Relaxed structures from a DFT study of Re on Si's site at the perfect screw dislocation in Si (Fd-3m)

They can include metastable forms and reference structures, such as a clean host or a free molecule. Learned potentials proposed many of the starting structures, and made any amorphous part.

The defect in the dipole's cell (ReSi575, net moment 3 μB), relaxed in r2SCAN:
576
Lattice="20.3435 -18.8596 1.9249 19.8426 18.8596 -1.9245 0 0 15.3992" pbc="T T T"
Si 28.896 9.802 -0.963
Si 13.28 8.983 -0.695
Si 26.669 9.042 -0.74
Si 13.277 6.624 -0.628
Si 15.502 9.782 -0.553
Si 24.415 13 -0.578
Si 17.764 5.88 -0.462
Si 24.449 5.913 -0.54
Si 19.984 6.683 -0.454
Si 19.974 9.04 -0.495
Si 22.198 9.84 -0.539
Si 15.498 12.141 -0.519
Si 22.19 12.199 -0.485
Si 17.719 12.938 -0.443
Si 17.792 3.525 -0.322
Si 17.696 15.293 -0.309
Si 19.908 16.105 -0.288
Si 13.566 -0.451 0.049
Si 32.279 0.348 0.008
Si 15.73 0.367 -0.029
Si 39.048 0.388 0.014
Si 19.842 18.457 -0.04
Si 26.673 -0.398 0.058
Si 5.595 0.442 0.082
Si 24.643 -3.508 0.4
Si 13.501 -2.812 0.36
Si 5.489 2.788 0.359
Si 34.551 3.497 0.403
Si 26.875 -2.722 0.549
Si 11.316 -3.705 0.643
Si 32.336 2.699 0.55
Si 7.72 3.516 0.608
Si 11.306 -6.025 0.716
Si 28.847 0.185 0.7
Si 7.713 5.893 0.702
Si 29.152 -6.63 0.829
Si 30.025 6.629 0.823
Si 30.02 8.998 0.909
Si 9.056 -6.696 1.04
Si 9.927 6.667 1.046
Si 9.926 9.035 0.964
Si 27.832 3.457 1.097
Si 27.806 5.837 1.09
Si 31.347 -5.803 1.151
Si 31.307 -3.394 1.189
Si 12.155 9.799 1.175
Si 25.553 9.831 1.225
Si 12.203 2.682 1.349
Si 14.408 5.853 1.342
Si 25.548 12.2 1.295
Si 6.762 -2.667 1.378
Si 16.632 6.651 1.437
Si 23.33 6.698 1.395
Si 16.624 9.008 1.387
Si 23.322 9.056 1.366
Si 18.846 9.808 1.429
Si 14.372 12.932 1.389
Si 4.545 -3.494 1.5
Si 33.56 -2.769 1.53
Si 25.589 2.752 1.505
Si 14.424 3.493 1.49
Si 21.107 5.902 1.477
Si 18.837 12.164 1.475
Si 21.056 12.966 1.463
Si 10.283 -0.55 1.604
Si 18.915 2.737 1.636
Si 21.129 3.546 1.61
Si 21.026 15.321 1.607
Si 23.324 -0.397 1.928
Si 33.489 -0.423 1.871
Si 2.192 0.414 1.91
Si 12.401 0.357 1.882
Si 18.983 0.386 1.902
Si 25.489 0.411 1.88
Si 35.712 0.377 1.934
Si 16.776 -0.43 1.954
Si 6.674 -0.341 2.029
Si 19.16 -16.12 2.184
Si 21.372 -15.306 2.204
Si 21.273 -3.543 2.21
Si 16.827 -2.784 2.186
Si 21.352 -12.95 2.333
Si 19.089 -6.698 2.338
Si 21.307 -5.896 2.349
Si 14.615 -3.592 2.29
Si 23.485 -2.734 2.261
Si 35.674 2.72 2.276
Si 4.363 3.575 2.286
Si 16.893 -12.21 2.375
Si 23.57 -12.145 2.409
Si 16.881 -9.855 2.423
Si 23.569 -9.787 2.441
Si 19.102 -9.054 2.381
Si 14.628 -5.949 2.419
Si 14.671 -13.006 2.466
Si 25.793 -6.623 2.518
Si 10.152 -2.776 2.511
Si 12.411 -9.106 2.617
Si 25.789 -8.979 2.578
Si 12.413 -6.754 2.627
Si 28.048 -3.49 2.602
Si 31.164 3.486 2.573
Si 28.031 -5.857 2.706
Si 8.815 2.871 2.655
Si 31.154 5.848 2.698
Si 8.708 0.564 2.932
Si 28.897 9.808 2.885
Si 7.935 -5.874 3.03
Si 11.059 5.859 3.039
Si 32.493 -6.699 3.079
Si 28.754 0.519 3.083
Si 28.912 2.84 3.06
Si 26.692 6.633 3.085
Si 26.679 9.012 3.102
Si 7.944 -3.503 3.153
Si 30.264 -2.757 3.22
Si 11.062 3.491 3.181
Si 13.282 6.65 3.222
Si 13.272 9.016 3.152
Si 24.451 5.911 3.309
Si 15.501 9.791 3.294
Si 22.195 9.833 3.306
Si 15.492 12.149 3.327
Si 24.411 12.99 3.258
Si 34.699 -3.57 3.447
Si 24.472 3.559 3.431
Si 17.756 5.873 3.385
Si 19.978 6.678 3.391
Si 19.971 9.035 3.352
Si 22.187 12.192 3.361
Si 17.713 12.945 3.407
Si 3.394 -2.723 3.483
Si 15.561 2.705 3.474
Si 17.779 3.516 3.523
Si 17.688 15.301 3.544
Si 36.917 -2.777 3.555
Si 22.252 2.761 3.55
Si 19.902 16.107 3.567
Si 3.238 -0.382 3.824
Si 26.692 -0.37 3.8
Si 36.878 -0.425 3.805
Si 15.601 0.36 3.829
Si 22.274 0.413 3.833
Si 39.085 0.387 3.847
Si 19.831 18.457 3.841
Si 13.376 -0.458 3.93
Si 20.087 -0.404 3.858
Si 5.404 0.435 3.901
Si 32.502 0.369 3.908
Si 22.497 -16.095 4.103
Si 18.046 -15.338 4.146
Si 17.946 -3.569 4.126
Si 20.156 -2.756 4.104
Si 13.486 -2.804 4.208
Si 30.412 -0.584 4.248
Si 5.475 2.794 4.211
Si 18.015 -12.982 4.279
Si 24.69 -12.931 4.336
Si 20.234 -12.178 4.269
Si 20.223 -9.822 4.309
Si 15.753 -6.727 4.332
Si 22.434 -6.662 4.301
Si 17.971 -5.924 4.257
Si 24.624 -3.501 4.251
Si 34.529 3.493 4.258
Si 13.543 -12.242 4.437
Si 15.759 -9.083 4.364
Si 22.445 -9.019 4.352
Si 24.655 -5.859 4.399
Si 26.843 -2.693 4.383
Si 32.307 2.69 4.408
Si 26.912 -12.147 4.507
Si 13.54 -9.889 4.5
Si 26.912 -9.793 4.52
Si 11.255 -3.532 4.457
Si 7.659 3.686 4.495
Si 11.264 -5.909 4.551
Si 7.671 6.006 4.57
Si 29.148 -6.683 4.695
Si 30.021 6.651 4.685
Si 29.141 -9.04 4.765
Si 9.93 9.029 4.822
Si 30.021 9.013 4.759
Si 9.05 -6.684 4.894
Si 9.923 6.671 4.895
Si 31.402 -6.02 5.015
Si 27.802 5.882 5.009
Si 31.413 -3.705 5.088
Si 27.802 3.517 5.093
Si 12.161 9.776 5.064
Si 25.545 9.837 5.055
Si 25.538 12.199 5.136
Si 6.77 -2.7 5.199
Si 12.214 2.655 5.228
Si 14.405 5.847 5.191
Si 23.324 6.7 5.24
Si 16.623 9.008 5.236
Si 23.319 9.056 5.212
Si 4.55 -3.51 5.338
Si 14.432 3.481 5.345
Si 21.102 5.905 5.323
Si 16.631 6.648 5.287
Si 18.848 9.808 5.278
Si 18.838 12.167 5.323
Si 14.381 12.916 5.256
Si 21.061 12.969 5.311
Si 33.594 -2.808 5.39
Si 25.573 2.783 5.374
Si 8.687 0.533 5.455
Si 18.908 2.739 5.479
Si 21.123 3.551 5.453
Si 21.034 15.327 5.454
Si 33.665 -0.453 5.733
Si 6.568 -0.374 5.735
Si 18.959 0.387 5.731
Si 25.618 0.441 5.704
Si 16.771 -0.431 5.758
Si 23.413 -0.378 5.775
Si 2.196 0.412 5.812
Si 35.829 0.363 5.79
Si 12.3 0.327 5.877
Si 19.174 -16.123 6.033
Si 16.82 -2.782 6.026
Si 21.384 -15.314 6.053
Si 14.611 -3.593 6.134
Si 21.277 -3.534 6.065
Si 23.49 -2.721 6.118
Si 35.681 2.704 6.114
Si 4.362 3.573 6.143
Si 21.359 -12.958 6.183
Si 16.889 -12.209 6.227
Si 19.101 -9.05 6.234
Si 19.089 -6.695 6.193
Si 21.308 -5.889 6.202
Si 14.668 -13.011 6.326
Si 23.576 -12.155 6.26
Si 16.88 -9.853 6.276
Si 23.567 -9.799 6.291
Si 14.63 -5.948 6.26
Si 12.409 -9.09 6.443
Si 25.793 -9.018 6.423
Si 12.407 -6.733 6.43
Si 25.783 -6.657 6.361
Si 28.002 -3.514 6.418
Si 8.822 2.757 6.363
Si 31.128 3.48 6.437
Si 28.009 -5.877 6.549
Si 10.162 -2.885 6.503
Si 31.14 5.849 6.55
Si 30.378 -0.608 6.714
Si 28.893 9.812 6.738
Si 10.265 -0.578 6.78
Si 7.919 -5.873 6.886
Si 30.255 -2.914 6.937
Si 11.042 5.853 6.887
Si 26.653 6.723 6.937
Si 32.506 -6.734 7.001
Si 7.915 -3.505 7.03
Si 28.909 2.754 7.024
Si 11.03 3.483 7.006
Si 13.28 8.981 7.017
Si 26.659 9.069 6.953
Si 13.278 6.623 7.077
Si 15.503 9.779 7.15
Si 24.418 12.991 7.114
Si 17.765 5.882 7.236
Si 24.438 5.928 7.161
Si 19.987 6.683 7.245
Si 19.976 9.04 7.203
Si 22.201 9.838 7.157
Si 15.499 12.137 7.187
Si 22.19 12.197 7.212
Si 34.708 -3.591 7.313
Si 3.411 -2.725 7.326
Si 15.582 2.714 7.332
Si 24.447 3.575 7.292
Si 17.718 12.937 7.261
Si 36.917 -2.782 7.419
Si 22.234 2.769 7.399
Si 17.796 3.527 7.378
Si 17.693 15.293 7.399
Si 19.906 16.104 7.416
Si 32.4 0.313 7.61
Si 22.259 0.417 7.648
Si 3.365 -0.381 7.689
Si 20.06 -0.402 7.691
Si 26.634 -0.383 7.707
Si 36.869 -0.435 7.704
Si 15.733 0.37 7.674
Si 39.059 0.385 7.721
Si 19.834 18.455 7.676
Si 13.569 -0.449 7.75
Si 5.591 0.439 7.785
Si 28.75 0.537 7.925
Si 22.495 -16.093 7.966
Si 18.048 -15.338 7.989
Si 17.936 -3.563 7.974
Si 20.146 -2.752 7.952
Si 18.019 -12.984 8.125
Si 20.236 -12.179 8.115
Si 22.434 -6.664 8.15
Si 17.963 -5.92 8.107
Si 24.631 -3.508 8.096
Si 13.503 -2.809 8.06
Si 5.488 2.785 8.062
Si 34.529 3.471 8.091
Si 24.693 -12.93 8.197
Si 20.225 -9.824 8.157
Si 15.754 -9.081 8.215
Si 22.444 -9.02 8.2
Si 15.745 -6.724 8.184
Si 24.655 -5.866 8.243
Si 26.85 -2.704 8.24
Si 32.311 2.645 8.215
Si 13.529 -12.229 8.287
Si 13.526 -9.865 8.347
Si 11.318 -3.701 8.343
Si 7.719 3.512 8.31
Si 26.907 -12.129 8.406
Si 26.909 -9.779 8.399
Si 11.307 -6.021 8.416
Si 7.712 5.888 8.406
Si 29.142 -6.674 8.542
Si 30.021 6.668 8.538
Si 29.144 -9.035 8.619
Si 30.026 9.027 8.614
Si 9.056 -6.689 8.739
Si 9.925 9.026 8.675
Si 27.769 5.999 8.844
Si 9.926 6.661 8.752
Si 31.364 -5.922 8.88
Si 27.755 3.681 8.899
Si 12.156 9.783 8.902
Si 25.55 9.841 8.931
Si 31.356 -3.563 8.963
Si 14.409 5.853 9.047
Si 25.547 12.206 8.996
Si 6.762 -2.67 9.077
Si 12.205 2.683 9.05
Si 16.634 6.651 9.138
Si 23.328 6.705 9.101
Si 16.626 9.007 9.09
Si 23.321 9.062 9.069
Si 18.849 9.807 9.13
Si 14.374 12.921 9.102
Si 4.546 -3.5 9.196
Si 33.577 -2.807 9.238
Si 25.57 2.795 9.215
Si 14.426 3.494 9.192
Si 21.107 5.905 9.18
Si 18.838 12.163 9.177
Si 21.058 12.964 9.163
Si 10.284 -0.549 9.303
Si 18.919 2.74 9.34
Si 21.133 3.549 9.317
Si 21.027 15.319 9.308
Si 25.486 0.44 9.544
Si 33.466 -0.468 9.556
Si 23.324 -0.379 9.619
Si 2.186 0.413 9.618
Si 12.402 0.358 9.583
Si 18.985 0.39 9.615
Si 35.689 0.354 9.633
Si 16.779 -0.426 9.66
Si 6.674 -0.342 9.729
Si 19.165 -16.122 9.884
Si 21.375 -15.307 9.904
Si 21.273 -3.538 9.909
Si 16.83 -2.78 9.888
Si 21.352 -12.951 10.034
Si 19.088 -6.699 10.039
Si 21.306 -5.892 10.05
Si 14.618 -3.586 9.991
Si 23.481 -2.72 9.955
Si 35.667 2.701 9.962
Si 4.362 3.576 9.988
Si 16.886 -12.219 10.073
Si 23.569 -12.147 10.11
Si 16.878 -9.861 10.123
Si 23.567 -9.789 10.141
Si 19.099 -9.055 10.082
Si 14.632 -5.942 10.12
Si 14.664 -13.025 10.162
Si 25.786 -6.628 10.214
Si 10.153 -2.774 10.211
Si 31.166 3.479 10.249
Si 12.416 -9.09 10.319
Si 25.785 -8.982 10.279
Si 12.417 -6.741 10.328
Si 28.024 -3.499 10.276
Si 28.02 -5.863 10.401
Si 28.788 0.56 10.399
Si 8.814 2.87 10.356
Si 31.162 5.844 10.386
Si 8.708 0.563 10.631
Si 28.897 9.824 10.593
Si 7.935 -5.871 10.731
Si 28.918 2.855 10.725
Si 11.06 5.857 10.744
Si 32.496 -6.721 10.829
Si 26.675 6.7 10.838
Si 26.67 9.06 10.833
Si 7.946 -3.501 10.853
Si 30.239 -2.786 10.866
Si 11.062 3.489 10.883
Si 13.283 6.646 10.931
Si 13.275 9.011 10.87
Si 24.449 5.927 11.022
Si 15.504 9.789 11
Si 22.195 9.834 11.01
Si 15.494 12.145 11.036
Si 24.412 12.989 10.963
Si 17.758 5.873 11.087
Si 19.979 6.678 11.095
Si 19.972 9.034 11.054
Si 22.188 12.192 11.062
Si 17.715 12.944 11.11
Si 34.696 -3.584 11.165
Si 3.396 -2.727 11.182
Si 15.564 2.704 11.175
Si 17.781 3.517 11.225
Si 24.475 3.572 11.152
Si 17.687 15.301 11.248
Si 36.909 -2.78 11.265
Si 22.259 2.767 11.263
Si 19.901 16.108 11.268
Si 26.779 -0.326 11.395
Si 3.241 -0.384 11.526
Si 36.832 -0.43 11.527
Si 15.602 0.361 11.533
Si 22.307 0.419 11.546
Si 19.827 18.458 11.54
Si 13.377 -0.456 11.632
Si 20.112 -0.398 11.567
Si 32.423 0.33 11.591
Si 5.405 0.435 11.601
Si 39.053 0.383 11.559
Si 22.496 -16.095 11.806
Si 18.039 -15.345 11.839
Si 17.952 -3.565 11.828
Si 20.164 -2.75 11.808
Si 30.274 -0.584 11.751
Si 24.638 -3.476 11.935
Si 13.488 -2.801 11.909
Si 5.475 2.796 11.912
Si 34.536 3.486 11.94
Si 18.013 -12.988 11.976
Si 24.691 -12.928 12.037
Si 20.233 -12.178 11.968
Si 20.225 -9.82 12.009
Si 15.757 -6.724 12.032
Si 22.442 -6.652 11.999
Si 17.974 -5.921 11.957
Si 13.546 -12.241 12.13
Si 15.761 -9.081 12.063
Si 22.447 -9.012 12.051
Si 24.664 -5.838 12.094
Si 26.852 -2.644 12.052
Si 32.327 2.666 12.069
Si 26.913 -12.142 12.208
Si 13.543 -9.888 12.197
Si 26.914 -9.785 12.221
Si 11.257 -3.527 12.157
Si 7.659 3.689 12.195
Si 11.266 -5.902 12.252
Si 7.673 6.01 12.269
Si 29.144 -6.666 12.395
Si 30.035 6.647 12.377
Si 29.14 -9.026 12.468
Si 9.93 9.04 12.521
Si 30.027 9.01 12.456
Si 9.052 -6.672 12.598
Si 9.923 6.679 12.595
Si 31.377 -5.953 12.733
Si 27.827 5.861 12.71
Si 31.352 -3.617 12.815
Si 27.864 3.479 12.783
Si 12.154 9.804 12.766
Si 25.541 9.851 12.782
Si 6.772 -2.699 12.899
Si 12.214 2.653 12.928
Si 14.408 5.841 12.893
Si 16.626 9.006 12.938
Si 23.317 9.059 12.92
Si 25.535 12.21 12.852
Si 4.552 -3.511 13.039
Si 14.432 3.477 13.046
Si 21.101 5.905 13.028
Si 16.631 6.647 12.988
Si 23.322 6.702 12.95
Si 18.849 9.808 12.979
Si 18.842 12.166 13.023
Si 14.375 12.928 12.956
Si 21.063 12.97 13.012
Si 33.566 -2.808 13.093
Si 25.618 2.787 13.078
Si 8.688 0.533 13.153
Si 18.91 2.739 13.183
Si 21.124 3.55 13.159
Si 21.037 15.327 13.153
Si 6.57 -0.374 13.434
Si 18.969 0.387 13.433
Si 25.742 0.447 13.371
Si 33.534 -0.467 13.471
Si 16.778 -0.431 13.459
Si 23.499 -0.366 13.476
Si 2.194 0.413 13.509
Si 35.738 0.356 13.511
Si 12.297 0.326 13.578
Si 19.164 -16.124 13.732
Si 16.823 -2.782 13.727
Si 21.379 -15.313 13.752
Si 14.613 -3.593 13.834
Si 21.295 -3.524 13.765
Si 23.514 -2.711 13.815
Si 35.666 2.704 13.814
Si 4.362 3.578 13.841
Si 21.36 -12.953 13.882
Si 16.89 -12.211 13.924
Si 19.103 -9.047 13.933
Si 19.096 -6.69 13.892
Si 21.316 -5.882 13.901
Si 14.671 -13.017 14.017
Si 23.58 -12.144 13.959
Si 16.882 -9.853 13.974
Si 23.578 -9.783 13.99
Si 14.631 -5.947 13.96
Si 12.412 -9.09 14.14
Si 25.806 -8.985 14.12
Si 12.409 -6.733 14.129
Si 25.809 -6.613 14.057
Si 28.052 -3.401 14.082
Si 8.822 2.758 14.061
Si 31.197 3.457 14.098
Si 28.037 -5.793 14.241
Si 10.162 -2.884 14.204
Re 30.207 0.02 14.234
Si 31.157 5.834 14.236
Si 10.264 -0.578 14.481
Si 7.919 -5.87 14.591
Si 30.241 -2.458 14.552
Si 29.076 2.453 14.552
Si 11.042 5.854 14.584
Si 26.674 6.683 14.638
Si 32.49 -6.694 14.701
Si 7.915 -3.502 14.733
Si 11.03 3.485 14.704
Si 34.695 -3.578 15.013
Si 3.413 -2.724 15.026
Si 15.58 2.71 15.032
Si 24.463 3.557 14.989
Si 36.909 -2.778 15.119
Si 22.245 2.763 15.099
Si 22.295 0.411 15.338
Si 3.37 -0.379 15.383
Si 20.084 -0.402 15.386
Si 36.852 -0.428 15.393
Si 22.493 -16.091 15.664
Si 18.038 -15.343 15.689
Si 17.941 -3.562 15.673
Si 20.154 -2.752 15.65
Si 18.015 -12.986 15.824
Si 20.234 -12.18 15.813
Si 22.44 -6.662 15.848
Si 17.966 -5.919 15.806
Si 24.696 -12.923 15.895
Si 20.226 -9.823 15.855
Si 15.756 -9.08 15.913
Si 22.447 -9.018 15.898
Si 15.747 -6.723 15.882
Si 24.664 -5.863 15.943
Si 13.539 -12.232 15.98
Si 13.53 -9.868 16.043
Si 26.91 -12.115 16.103
Si 26.916 -9.761 16.094
Si 29.149 -9.003 16.312
